PBEsol+SOC gives Bi substituting for Cu in Cu2O [Pn-3m] (1 in 16) a M_tot per cell of 0.003 Bohr magnetons and a maximum local spin moment of 0.001 Bohr magnetons.